crystal  symmetry  case  functional  result
4H-silicon carbide  -  (S_C + S_C) complex, 4H polytype, charge +1, spin 1/2, on the hexagonal site of C and the quasi-cubic site of C, about Cs symmetry, nucleus: S with 4 Si at 2.12 to 2.29 Å, part of the defect, 2.29 Å from the atom with the most spin  HSE06  CQ(³³S) 4.04 MHz; electric field gradient asymmetry parameter 0.06; net spin within the atom's Voronoi cell 0.019 electrons; atomic s spin population ρs (PAW sphere) 0.008 electrons; integrated p spin density inside the atomic PAW sphere 0.005 electrons; Nd↑ − Nd↓ in the atom's PAW sphere 0.002 electrons
β-gallia  C2/m  (Fe_Ga + S_O) complex, charge +2, spin 5/2, on the O site with 3 Ga at a mean 1.91 Å and the Ga site with 6 O at a mean 2.00 Å, about C1 symmetry, nucleus: S with 1 O at 1.67 Å, 2 Ga at 2.25 to 2.37 Å and 1 Fe at 2.63 Å, part of the defect, 2.63 Å from the atom with the most spin  r²SCAN on HSE06 geometries  CQ(³³S) -53.6 MHz; net spin within the atom's Voronoi cell 0.068 electrons